Calculations on As on Ga's site next to Ga on As's site in zinc-blende GaAs [F-43m] (charge +1, spin 1/2, about Cs symmetry, nucleus: As with 3 As at 2.47 Å and 1 Ga at 2.52 Å, part of the defect, 2.52 Å from the atom with the most spin) with HSE06 (remark: probably depends on the cell's size; sensitive to the k-mesh; the isotropic part lacks core polarization; in a test radical the isotropic part was over 25% off the all-electron value) yield an arsenic-75 hyperfine tensor eigenvalue with the smallest absolute value of -37.8 MHz, a ⁷⁵As A-tensor principal value (second largest in magnitude) of -39.8 MHz and a ⁷⁵As A-tensor principal value A3 (ordered by increasing magnitude) of -39.8 MHz.